Calculated properties

CdBiP in C2 by HSE06 (remark: doubtful) -> calculated smallest valence-to-conduction band gap at the same k-point 0.765 eV